Relaxed structures from a DFT study of W on Hf's site near the interface of monoclinic HfO2(001) on amorphous SiO2

They can include metastable forms and reference structures, such as a clean host or a free molecule. Learned potentials proposed many of the starting structures, and made any amorphous part.

A periodic cell (Hf49O178Si39W, charge +1, net moment 1 μB), relaxed in r2SCAN:
267
Lattice="11.4649 0 0 0.1224 11.5557 0 0 0 26.6217" pbc="T T T"
O 10.511 1.831 0.106
O 0.532 4.081 0.069
O 2.891 8.586 0.103
O 7.923 8.774 0.094
O 3.463 11.315 0.08
O 1.204 6.733 0.218
O 6.185 4.207 0.31
O 2.799 2.295 0.536
O 9.665 5.303 0.517
O 0.6 9.32 0.524
O 7.464 0.231 0.628
Hf 5.692 11.389 0.703
O 5.154 7.076 1.015
Hf 9.981 9.011 0.986
W 3.315 6.745 1.085
Hf 0.794 2.222 1.232
Hf 7.801 4.47 1.247
Hf 9.139 0.768 1.402
Hf 4.775 3.193 1.39
Hf 2.425 10.101 1.544
Hf 0.1 5.557 1.588
O 3.631 4.945 1.746
Hf 6.781 7.944 1.661
O 1.206 0.301 1.769
O 8.328 2.663 1.805
O 5.896 9.72 1.899
O 10.647 7.352 2.005
O 5.482 1.443 2.362
O 7.744 6.156 2.43
O 10.148 10.667 2.403
O 3.307 8.296 2.542
O 0.926 3.788 2.551
O 10.837 1.738 2.741
O 1.799 6.294 2.7
O 8.588 8.658 2.702
O 6.316 4.002 2.821
O 3.884 10.945 2.764
O 3.579 2.878 3.225
O 10.333 5.112 3.224
O 8.163 0.55 3.284
O 1.294 9.737 3.275
O 5.962 7.597 3.54
Hf 7.162 2.28 3.699
Hf 2.624 4.598 3.727
Hf 9.489 6.98 3.713
Hf 0.351 11.553 3.664
Hf 4.878 9.346 3.758
Hf 3.988 1.049 4.031
Hf 1.778 7.939 4.146
Hf 8.678 10.292 4.1
Hf 10.868 3.339 4.172
Hf 6.329 5.676 4.182
O 1.954 0.794 4.392
O 8.869 3.033 4.502
O 4.33 5.394 4.459
O 11.242 7.541 4.548
O 6.665 10.047 4.456
O 5.878 1.312 5.032
O 10.566 10.544 5.042
O 1.326 3.627 5.102
O 8.235 5.925 5.103
O 3.659 8.25 5.141
O 11.166 1.464 5.335
O 4.387 10.728 5.34
O 6.615 3.777 5.385
O 2.061 6.071 5.373
O 8.964 8.383 5.358
O 3.607 2.04 5.895
O 1.374 8.961 5.916
O 8.295 11.289 5.926
O 10.509 4.375 5.957
O 5.964 6.564 6.062
Hf 1.606 1.729 6.298
Hf 10.856 8.614 6.348
Hf 6.292 10.96 6.31
Hf 8.487 4.05 6.36
Hf 3.934 6.351 6.378
Hf 9.915 0.411 6.72
Hf 5.329 2.746 6.724
Hf 3.123 9.652 6.748
Hf 0.778 5.059 6.8
Hf 7.706 7.34 6.795
O 2.148 11.438 7.03
O 8.98 2.232 7.128
O 4.363 4.525 7.124
O 6.718 9.113 7.087
O 11.325 6.852 7.226
O 10.892 10.265 7.64
O 6.22 1.042 7.657
O 1.66 3.343 7.708
O 8.585 5.646 7.764
O 4.016 7.947 7.754
O 0.111 1.28 7.949
O 4.788 10.514 7.929
O 7.023 3.62 7.995
O 2.45 5.914 8.023
O 9.357 8.188 8.021
O 8.838 0.077 8.519
O 4.286 2.428 8.538
O 2.019 9.294 8.5
O 11.165 4.704 8.62
O 6.682 7.032 8.682
Hf 7.92 1.868 8.914
Hf 5.673 8.801 8.949
Hf 1.096 11.106 8.885
Hf 3.327 4.205 8.979
Hf 10.234 6.512 9.077
Hf 4.707 0.593 9.294
Hf 0.166 2.887 9.382
Hf 7.107 5.202 9.447
Hf 9.386 9.822 9.365
Hf 2.499 7.551 9.461
O 2.711 0.25 9.664
O 7.395 9.538 9.716
O 9.643 2.433 9.869
O 5.099 4.888 9.853
O 0.534 7.098 9.915
O 11.269 10.124 10.202
O 6.597 0.837 10.252
O 2.033 3.172 10.302
O 8.976 5.373 10.398
O 4.439 7.729 10.385
O 0.466 0.988 10.546
O 7.339 3.288 10.539
O 5.14 10.228 10.511
O 2.834 5.601 10.63
O 9.693 7.92 10.716
O 4.322 1.609 11.075
O 2.119 8.837 11.102
O 8.973 10.952 11.133
O 11.259 3.858 11.261
Hf 2.316 1.206 11.54
O 6.72 6.105 11.515
Hf 9.22 3.619 11.603
Hf 4.712 5.912 11.635
Hf 7.062 10.461 11.606
Hf 0.117 8.25 11.711
Hf 6.135 2.191 11.803
Hf 10.755 11.536 11.837
Hf 3.862 9.463 11.906
Hf 1.559 4.588 12.04
Hf 8.41 7.026 12.391
O 7.523 8.755 12.362
O 3.027 11.137 12.351
O 5.009 3.849 12.486
O 1.466 6.875 12.566
O 11 9.831 12.707
O 9.642 1.656 12.798
O 7.216 0.664 12.88
O 2.543 2.885 12.853
O 4.014 7.704 12.999
O 0.702 0.657 13.144
O 7.61 3.069 13.055
O 9.355 4.937 13.095
O 5.461 10.505 13.086
O 10.482 7.072 13.166
O 3.288 5.389 13.269
O 4.777 1.589 13.617
Si 4.001 3.098 13.553
Si 2.717 6.882 13.591
Si 8.253 1.702 13.656
O 0.478 4.781 13.658
Si 10.591 5.588 13.942
Si 5.033 0.036 14.252
O 1.6 9.822 14.259
O 8.054 6.934 14.36
Si 0.837 11.291 14.467
O 10.789 11.035 15.048
O 3.901 3.541 15.057
O 2.295 7.399 15.067
O 3.932 11.008 15.089
O 8.205 1.673 15.278
O 6.145 0.236 15.393
O 10.409 5.41 15.54
Si 1.591 8.791 15.529
O 8.937 9.132 15.527
O 1.533 0.415 15.711
Si 8.203 7.685 15.766
O 11.5 8.632 15.913
Si 10.336 9.778 15.985
Si 6.892 1.38 16.242
Si 2.9 11.108 16.314
O 5.995 2.731 16.435
O 6.746 7.883 16.416
Si 4.606 3.581 16.498
O 2.413 9.591 16.689
O 4.794 5.15 16.819
O 9.009 6.919 16.977
Si 10.238 5.878 17.076
O 3.514 2.958 17.502
O 10.229 10.313 17.489
O 3.418 0.305 17.579
O 0.123 6.609 17.59
O 4.542 7.717 17.64
O 7.21 0.781 17.708
Si 6.045 8.339 17.782
Si 4.175 6.158 17.933
O 6.269 9.928 17.875
O 2.591 5.984 18.08
O 9.999 4.695 18.202
Si 3.065 1.683 18.369
O 1.488 1.69 18.686
Si 7.02 11.086 18.722
Si 1.192 6.372 18.769
Si 10.055 10.566 19.061
O 6.603 7.732 19.198
O 4.903 5.714 19.309
O 10.725 0.358 19.449
O 8.456 10.659 19.364
O 1.364 7.709 19.645
O 3.96 1.741 19.696
Si 10.697 4.379 19.664
O 0.643 5.177 19.711
Si 0.366 1.462 19.837
O 10.751 9.361 19.903
O 5.96 11.416 19.896
O 10.997 2.83 19.967
Si 6.094 6.477 20.079
O 7.339 5.494 20.324
Si 0.733 8.915 20.488
O 1.811 10.136 20.455
Si 4.805 0.805 20.694
O 9.77 4.863 20.905
O 1.165 1.014 21.202
O 5.789 1.753 21.544
Si 8.309 5.04 21.53
O 5.452 6.859 21.536
O 3.666 0.004 21.565
Si 2.184 11.253 21.583
O 5.143 4.231 22.041
O 0.553 8.48 22.049
O 7.701 3.639 22.138
Si 6.206 3.047 22.382
Si 5.033 5.742 22.626
O 8.321 6.216 22.677
O 1.702 10.623 23.027
O 3.588 5.947 23.283
Si 0.748 9.335 23.402
O 6.064 2.534 23.926
O 6.05 5.81 23.884
Si 7.425 6.619 23.975
O 10.775 9.791 23.968
O 7.104 8.176 24.233
O 10.145 0.69 24.34
O 11.285 2.975 24.416
O 1.749 4.715 24.44
O 8.278 10.414 24.514
O 3.552 1.476 24.61
O 1.351 8.409 24.595
Si 3.249 5.206 24.681
O 10.731 5.493 24.753
Si 9.811 10.757 24.808
Si 4.833 2.461 24.938
O 4.167 3.928 25.058
Si 0.349 4.351 25.077
Si 11.114 1.602 25.207
O 8.174 6.066 25.309
Si 7.269 9.405 25.289
O 1.147 1.063 25.683
O 5.939 10.18 25.735
Si 9.715 6.226 25.766
O 3.454 6.204 25.918
Si 2.778 1.1 25.987
O 10.206 7.723 26.01
Si 1.366 8.231 26.191
O 5.255 1.842 26.397
O 9.971 10.75 26.431

A periodic cell (Hf49O178Si39W, charge +1, net moment 1 μB), relaxed in r2SCAN:
267
Lattice="11.4649 0 0 0.1224 11.5557 0 0 0 26.6217" pbc="T T T"
O 2.933 8.585 0.048
O 10.507 1.816 0.097
O 0.531 4.072 0.056
O 7.955 8.803 0.101
O 3.454 11.307 0.081
O 6.15 4.242 0.308
O 1.274 6.728 0.278
O 2.789 2.291 0.498
O 9.649 5.295 0.523
O 0.639 9.299 0.502
O 7.468 0.228 0.623
Hf 5.693 11.421 0.69
O 5.378 7.054 0.776
W 3.627 6.873 0.878
Hf 10.029 9.014 0.975
Hf 0.787 2.223 1.218
Hf 7.781 4.483 1.241
Hf 9.139 0.774 1.405
Hf 4.718 3.238 1.362
Hf 2.414 10.102 1.545
Hf 0.13 5.562 1.601
O 3.595 5.053 1.676
Hf 6.901 8.031 1.732
O 1.202 0.294 1.762
O 8.304 2.668 1.792
O 5.867 9.716 1.881
O 10.629 7.351 2.007
O 5.449 1.455 2.339
O 7.734 6.168 2.435
O 10.147 10.668 2.401
O 0.909 3.753 2.541
O 3.273 8.235 2.483
O 10.819 1.725 2.733
O 8.607 8.669 2.721
O 6.293 4.014 2.812
O 3.862 10.935 2.772
O 1.554 6.226 2.928
O 3.548 2.908 3.171
O 10.294 5.094 3.216
O 8.143 0.548 3.276
O 1.291 9.728 3.271
O 5.891 7.577 3.471
Hf 7.147 2.291 3.684
Hf 2.596 4.645 3.727
Hf 9.505 6.953 3.728
Hf 0.347 11.552 3.663
Hf 4.846 9.348 3.759
Hf 3.973 1.083 4.003
Hf 1.755 7.91 4.143
Hf 8.675 10.31 4.121
Hf 10.858 3.341 4.162
Hf 6.311 5.675 4.179
O 1.946 0.809 4.378
O 6.65 10.017 4.449
O 8.854 3.024 4.501
O 4.318 5.392 4.468
O 11.216 7.552 4.579
O 5.862 1.317 5.011
O 10.558 10.556 5.046
O 1.311 3.649 5.097
O 8.222 5.925 5.104
O 3.643 8.259 5.125
O 11.164 1.469 5.333
O 4.376 10.736 5.336
O 6.604 3.785 5.379
O 2.077 6.084 5.445
O 8.948 8.39 5.37
O 3.598 2.071 5.864
O 1.358 8.961 5.923
O 8.278 11.303 5.92
O 10.498 4.383 5.952
O 5.958 6.597 6.038
Hf 1.599 1.741 6.29
Hf 6.271 10.961 6.304
Hf 8.48 4.053 6.357
Hf 3.934 6.353 6.396
Hf 10.845 8.617 6.365
Hf 9.909 0.421 6.723
Hf 5.319 2.752 6.718
Hf 3.103 9.655 6.74
Hf 0.771 5.062 6.806
Hf 7.699 7.347 6.797
O 2.141 11.45 7.025
O 8.975 2.237 7.13
O 4.377 4.536 7.142
O 6.715 9.125 7.094
O 11.319 6.856 7.242
O 6.209 1.046 7.644
O 10.881 10.275 7.644
O 1.654 3.346 7.706
O 8.575 5.65 7.764
O 4.004 7.958 7.751
O 0.101 1.286 7.947
O 4.779 10.518 7.925
O 7.016 3.621 7.993
O 9.349 8.191 8.032
O 2.45 5.91 8.055
O 8.823 0.079 8.515
O 4.268 2.422 8.523
O 2.011 9.3 8.504
O 11.154 4.703 8.624
O 6.662 7.03 8.676
Hf 7.911 1.872 8.913
Hf 5.663 8.807 8.948
Hf 1.088 11.111 8.885
Hf 3.325 4.206 8.991
Hf 10.228 6.513 9.085
Hf 4.699 0.596 9.289
Hf 0.159 2.889 9.383
Hf 7.098 5.204 9.448
Hf 9.379 9.829 9.368
Hf 2.491 7.555 9.466
O 2.704 0.251 9.663
O 7.389 9.531 9.723
O 9.636 2.432 9.868
O 5.095 4.88 9.866
O 0.529 7.094 9.927
O 6.589 0.838 10.247
O 11.263 10.127 10.203
O 2.025 3.173 10.302
O 8.968 5.374 10.399
O 4.431 7.731 10.385
O 0.46 0.989 10.546
O 7.333 3.289 10.539
O 5.133 10.23 10.511
O 2.834 5.599 10.649
O 9.689 7.918 10.726
O 4.315 1.62 11.067
O 2.111 8.835 11.111
O 8.967 10.953 11.135
O 11.253 3.858 11.263
Hf 2.311 1.206 11.538
O 6.715 6.109 11.516
Hf 9.214 3.617 11.603
Hf 4.707 5.909 11.647
Hf 7.057 10.456 11.608
Hf 0.114 8.244 11.722
Hf 6.129 2.19 11.802
Hf 10.752 11.533 11.839
Hf 3.858 9.46 11.907
Hf 1.553 4.587 12.047
O 3.027 11.137 12.348
Hf 8.409 7.024 12.39
O 7.523 8.755 12.37
O 5.006 3.848 12.497
O 1.464 6.872 12.58
O 10.996 9.828 12.71
O 9.638 1.653 12.796
O 7.21 0.662 12.877
O 2.538 2.883 12.851
O 4.012 7.698 13.001
O 0.7 0.655 13.145
O 7.606 3.066 13.054
O 9.351 4.933 13.094
O 5.457 10.499 13.087
O 10.482 7.065 13.173
O 3.285 5.383 13.287
O 4.776 1.584 13.608
Si 3.995 3.092 13.556
Si 2.717 6.879 13.602
Si 8.249 1.698 13.654
O 0.473 4.774 13.665
Si 10.585 5.579 13.947
Si 5.031 0.034 14.249
O 1.599 9.823 14.264
O 8.071 6.927 14.362
Si 0.837 11.293 14.471
O 10.789 11.035 15.05
O 3.879 3.504 15.068
O 2.301 7.404 15.077
O 3.927 11.013 15.087
O 8.205 1.666 15.276
O 6.142 0.233 15.391
O 10.4 5.389 15.544
Si 1.597 8.796 15.537
O 8.942 9.13 15.535
O 1.531 0.419 15.714
Si 8.219 7.676 15.768
O 11.506 8.636 15.926
Si 10.339 9.78 15.991
Si 6.892 1.375 16.24
Si 2.902 11.117 16.317
O 5.998 2.728 16.43
O 6.757 7.857 16.408
Si 4.608 3.577 16.496
O 2.419 9.599 16.695
O 4.793 5.154 16.78
O 9.031 6.92 16.982
Si 10.251 5.867 17.081
O 3.535 2.971 17.531
O 10.233 10.324 17.493
O 3.427 0.318 17.576
O 0.151 6.583 17.574
O 4.563 7.71 17.65
O 7.21 0.776 17.707
Si 6.072 8.32 17.779
Si 4.199 6.147 17.921
O 6.307 9.907 17.864
O 2.619 5.975 18.091
O 10.012 4.695 18.221
Si 3.083 1.687 18.383
O 1.507 1.694 18.706
Si 7.034 11.075 18.717
Si 1.213 6.364 18.763
Si 10.067 10.573 19.066
O 6.644 7.702 19.184
O 4.956 5.673 19.271
O 8.469 10.669 19.372
O 10.742 0.361 19.457
O 1.371 7.711 19.626
O 3.98 1.729 19.71
Si 10.719 4.38 19.679
O 0.666 5.175 19.714
Si 0.384 1.461 19.855
O 10.762 9.364 19.903
O 5.954 11.379 19.882
O 11.017 2.831 19.988
Si 6.135 6.44 20.054
O 7.377 5.457 20.319
Si 0.744 8.909 20.48
O 1.826 10.128 20.457
Si 4.825 0.779 20.696
O 9.806 4.871 20.929
O 1.181 1.001 21.218
O 5.841 1.708 21.532
Si 8.335 5.019 21.541
O 5.475 6.825 21.501
Si 2.2 11.237 21.591
O 3.806 11.544 21.574
O 5.219 4.191 22.009
O 0.564 8.461 22.038
O 7.757 3.602 22.144
Si 6.261 3.001 22.372
Si 5.047 5.7 22.579
O 8.304 6.196 22.688
O 1.721 10.593 23.032
O 3.561 5.835 23.152
Si 0.76 9.306 23.397
O 6.095 2.484 23.914
O 6.014 5.824 23.876
Si 7.404 6.61 23.981
O 10.789 9.768 23.964
O 7.102 8.17 24.25
O 10.146 0.672 24.319
O 11.242 2.967 24.41
O 1.717 4.669 24.384
O 8.29 10.405 24.506
O 3.571 1.412 24.593
Si 3.229 5.136 24.575
O 1.352 8.362 24.585
O 10.724 5.491 24.756
Si 9.825 10.74 24.796
Si 4.843 2.416 24.904
O 4.157 3.872 24.967
Si 0.33 4.336 25.067
Si 11.103 1.588 25.194
O 8.161 6.06 25.313
Si 7.277 9.409 25.291
O 1.142 1.051 25.651
O 5.947 10.187 25.735
O 3.471 6.178 25.754
Si 9.705 6.213 25.775
Si 2.769 1.081 25.965
O 10.216 7.708 26.015
Si 1.387 8.183 26.179
O 5.255 1.851 26.387
O 9.996 10.743 26.418

A periodic cell (Hf49O178Si39W, charge +4), relaxed in r2SCAN:
267
Lattice="11.4649 0 0 0.1224 11.5557 0 0 0 26.6217" pbc="T T T"
O 2.952 8.615 0.013
O 10.528 1.836 0.093
O 0.563 4.089 0.071
O 7.993 8.799 0.09
O 3.488 11.329 0.099
O 6.12 4.265 0.331
O 1.369 6.745 0.335
O 2.822 2.308 0.529
O 9.663 5.284 0.544
O 0.655 9.299 0.516
O 7.487 0.238 0.61
Hf 5.725 11.396 0.634
O 5.346 7.152 0.721
W 3.609 6.87 0.849
Hf 10.044 9.013 0.968
Hf 0.801 2.221 1.216
Hf 7.784 4.481 1.222
Hf 9.162 0.771 1.388
Hf 4.751 3.177 1.37
Hf 2.424 10.115 1.525
Hf 0.128 5.56 1.612
O 3.597 5.217 1.659
Hf 6.916 8.037 1.703
O 1.217 0.281 1.773
O 8.302 2.665 1.792
O 5.881 9.722 1.884
O 10.653 7.354 2.035
O 5.441 1.447 2.333
O 7.73 6.164 2.42
O 3.293 8.123 2.39
O 10.167 10.661 2.418
O 0.919 3.75 2.557
O 10.834 1.715 2.734
O 8.609 8.665 2.718
O 6.293 4 2.815
O 3.852 10.897 2.807
O 1.534 6.198 2.988
O 3.553 2.932 3.17
O 10.295 5.085 3.228
O 8.149 0.535 3.268
O 1.334 9.701 3.29
O 5.887 7.561 3.44
Hf 7.156 2.274 3.673
Hf 9.499 6.945 3.722
Hf 0.351 11.529 3.66
Hf 2.544 4.618 3.8
Hf 4.876 9.338 3.763
Hf 3.962 1.077 3.998
Hf 8.686 10.303 4.112
Hf 10.843 3.322 4.155
Hf 6.304 5.665 4.156
Hf 1.723 7.89 4.169
O 1.946 0.804 4.388
O 8.851 3.011 4.507
O 4.302 5.39 4.454
O 6.653 10.009 4.456
O 11.206 7.544 4.613
O 5.851 1.302 5.005
O 1.293 3.617 5.127
O 8.209 5.914 5.097
O 3.628 8.245 5.101
O 10.569 10.526 5.064
O 11.159 1.449 5.333
O 6.594 3.773 5.377
O 8.932 8.378 5.37
O 4.373 10.705 5.367
O 2.065 6.046 5.483
O 3.591 2.044 5.883
O 8.281 11.295 5.919
O 10.488 4.372 5.963
O 5.952 6.588 6.028
O 1.368 8.89 6.016
Hf 1.592 1.709 6.295
Hf 8.467 4.055 6.346
Hf 6.274 10.958 6.303
Hf 3.942 6.341 6.376
Hf 10.825 8.61 6.379
Hf 9.904 0.423 6.716
Hf 5.325 2.74 6.701
Hf 0.74 5.041 6.82
Hf 7.688 7.345 6.782
Hf 3.119 9.638 6.756
O 2.096 11.389 7.025
O 8.974 2.244 7.133
O 4.348 4.516 7.131
O 6.687 9.111 7.093
O 11.307 6.838 7.269
O 6.21 1.04 7.647
O 1.65 3.334 7.721
O 10.886 10.272 7.677
O 8.562 5.655 7.765
O 3.993 7.931 7.756
O 0.094 1.284 7.949
O 4.771 10.512 7.944
O 7.005 3.627 7.988
O 9.342 8.198 8.022
O 2.439 5.899 8.076
O 8.826 0.099 8.507
O 4.313 2.433 8.552
O 11.164 4.701 8.675
O 6.646 7.035 8.695
O 2.095 9.305 8.714
Hf 7.907 1.885 8.906
Hf 5.661 8.807 8.945
Hf 1.081 11.102 8.895
Hf 3.318 4.16 8.966
Hf 10.213 6.513 9.081
Hf 4.702 0.59 9.286
Hf 9.374 9.853 9.335
Hf 0.146 2.857 9.382
Hf 7.091 5.199 9.429
Hf 2.461 7.444 9.432
O 2.692 0.346 9.587
O 7.389 9.59 9.676
O 9.626 2.432 9.894
O 5.054 4.91 9.862
O 0.484 7.161 9.971
O 6.591 0.862 10.257
O 2.045 3.096 10.302
O 11.276 10.083 10.254
O 8.957 5.373 10.387
O 4.353 7.764 10.444
O 0.452 0.964 10.537
O 7.312 3.31 10.537
O 5.169 10.236 10.517
O 2.754 5.567 10.666
O 9.571 7.963 10.706
O 4.318 1.535 11.128
O 8.98 10.999 11.099
O 11.276 3.753 11.328
Hf 2.315 1.138 11.521
O 6.682 6.085 11.53
O 2.078 8.473 11.543
Hf 9.206 3.651 11.612
Hf 4.696 5.883 11.646
Hf 7.091 10.531 11.563
Hf 11.317 8.399 11.713
Hf 6.127 2.218 11.808
Hf 10.597 0.091 11.874
Hf 1.607 4.435 11.994
Hf 4.082 9.441 12.013
O 2.869 10.891 12.073
O 7.375 8.772 12.314
Hf 8.299 7.064 12.411
O 4.935 3.845 12.503
O 1.633 7.438 12.504
O 9.634 1.701 12.847
O 10.855 9.944 12.768
O 7.214 0.711 12.884
O 2.528 2.814 12.897
O 0.744 0.658 13.141
O 7.608 3.12 13.051
O 9.434 4.996 13.06
O 4.165 7.684 13.122
O 5.453 10.563 13.094
O 3.175 5.464 13.214
O 10.397 7.236 13.171
O 0.614 5.299 13.441
Si 3.988 3.048 13.604
O 4.78 1.58 13.662
Si 8.233 1.754 13.695
Si 2.824 6.961 13.688
Si 10.606 5.747 13.904
Si 5.062 0.053 14.324
O 8.017 6.943 14.35
O 1.568 9.857 14.283
Si 0.836 11.334 14.508
O 3.869 3.59 15.064
O 2.264 7.436 15.102
O 3.922 10.997 15.069
O 10.796 11.099 15.099
O 8.183 1.724 15.304
O 6.178 0.231 15.438
O 10.518 5.432 15.477
O 8.945 9.144 15.466
Si 1.563 8.847 15.572
O 1.57 0.474 15.709
Si 8.217 7.704 15.762
O 11.478 8.674 15.939
Si 10.307 9.819 16.002
Si 6.888 1.41 16.297
Si 2.917 11.15 16.333
O 5.959 2.742 16.417
O 6.773 7.904 16.415
Si 4.59 3.623 16.518
O 2.407 9.642 16.71
O 4.805 5.193 16.792
O 9.066 6.908 16.907
Si 10.305 5.881 17.04
O 3.508 3.006 17.529
O 0.186 6.612 17.547
O 10.137 10.321 17.502
O 3.487 0.362 17.551
O 4.581 7.755 17.649
O 7.203 0.827 17.759
Si 6.088 8.369 17.792
Si 4.22 6.194 17.939
O 6.32 9.956 17.866
O 2.641 6.015 18.085
O 10.053 4.7 18.157
Si 3.095 1.71 18.392
O 1.522 1.653 18.699
Si 1.23 6.383 18.758
Si 7.026 11.107 18.761
Si 10.041 10.578 19.086
O 6.678 7.744 19.18
O 4.979 5.725 19.285
O 10.746 0.355 19.437
O 8.453 10.7 19.423
Si 10.738 4.38 19.634
O 1.367 7.722 19.631
O 3.994 1.76 19.713
O 0.684 5.176 19.678
Si 0.383 1.454 19.843
O 11.026 2.83 19.935
O 10.748 9.36 19.896
O 5.933 11.39 19.91
Si 6.173 6.484 20.055
O 7.404 5.49 20.314
Si 0.729 8.915 20.483
O 1.807 10.136 20.468
Si 4.806 0.798 20.718
O 9.824 4.87 20.882
O 1.156 1.009 21.224
Si 8.366 5.014 21.517
O 5.53 6.873 21.509
O 3.656 0.015 21.585
O 5.816 1.718 21.573
Si 2.178 11.249 21.598
O 5.238 4.227 22.001
O 0.543 8.464 22.042
O 7.773 3.599 22.111
Si 6.273 3.026 22.361
Si 5.09 5.737 22.563
O 8.35 6.159 22.703
O 1.707 10.598 23.046
O 3.599 5.885 23.141
Si 0.759 9.302 23.396
O 6.109 2.56 23.927
O 6.033 5.844 23.884
Si 7.442 6.597 23.973
O 10.8 9.752 24.012
O 7.175 8.169 24.225
O 10.191 0.68 24.325
O 11.349 2.965 24.407
O 1.734 4.797 24.432
Si 3.265 5.186 24.544
O 8.308 10.441 24.522
O 3.588 1.456 24.605
O 1.353 8.338 24.584
O 10.711 5.46 24.765
Si 9.848 10.758 24.804
Si 4.859 2.466 24.905
O 4.145 3.917 25.014
Si 0.361 4.352 25.075
Si 11.146 1.598 25.192
O 8.166 6.067 25.345
Si 7.317 9.4 25.263
O 1.172 1.061 25.704
O 3.546 6.251 25.748
O 5.972 10.149 25.723
Si 9.715 6.196 25.786
Si 2.803 1.105 25.976
O 10.281 7.67 26.054
Si 1.393 8.193 26.174
O 5.279 1.865 26.387
O 10.011 10.758 26.439
